Simulation summary

formula  expt.  functional  calculated bandgap energy [eV]
1T-HfSe<sub>2</sub>  band gap = 1.13 eV (CdI2 type, indirect, optical absorption)  GW (G0W0 from PBE)  1.23